DFT results

Hf3Mn on amorphous Al2O3; r²SCAN (remark: a learned potential made the glass; this method failed a lab check: effective work function on HfO₂); WF_eff: 3.756 eV
OsY/a-HfO<sub>2</sub> stack; r²SCAN (remark: a learned potential made the glass; this method failed a lab check: effective work function on HfO₂); WF_eff: 3.402 eV
Ba3Bi on amorphous HfO2; r²SCAN (remark: a learned potential made the glass; this method failed a lab check: effective work function on HfO₂); WF_eff: 3.213 eV
crystalline MoTiC<sub>2</sub>/a-HfO<sub>2</sub> stack, with 2 O/nm² at the interface; r²SCAN (remark: a learned potential made the glass; this method failed its lab check); WF_eff: 5.257 eV
crystalline Zr3AlN4 on amorphous HfO2 with 7 O/nm² between them; r²SCAN (remark: a learned potential made the glass; this method failed its lab check); WF_eff: 4.322 eV
crystalline Pd3Pt on amorphous Al2O3 with 7 O/nm² between them; r²SCAN (remark: a learned potential made the glass; this method failed its lab check); WF_eff: 7.042 eV
AgMg on amorphous HfO2; r²SCAN (remark: a learned potential made the glass; this method failed a lab check: effective work function on HfO₂); WF_eff: 3.423 eV
crystalline V<sub>3</sub>Pt/a-ZrO<sub>2</sub> stack, with 7 O/nm² at the interface; r²SCAN (remark: a learned potential made the glass; this method failed its lab check); WF_eff: 4.302 eV
crystalline HfMoN<sub>2</sub>/a-ZrO<sub>2</sub> stack, with 7 O/nm² at the interface; r²SCAN (remark: a learned potential made the glass; this method failed its lab check); WF_eff: 4.886 eV
Ta<sub>3</sub>Ni/a-HfO<sub>2</sub> stack; r²SCAN (remark: a learned potential made the glass; this method failed a lab check: effective work function on HfO₂); WF_eff: 3.848 eV
crystalline Mo<sub>3</sub>WN<sub>4</sub>/a-HfO<sub>2</sub> stack, with 2 O/nm² at the interface; r²SCAN (remark: a learned potential made the glass; this method failed its lab check); WF_eff: 4.604 eV
crystalline AgNi/a-HfO<sub>2</sub> stack, with 2 O/nm² at the interface; r²SCAN (remark: a learned potential made the glass; this method failed its lab check); WF_eff: 4.870 eV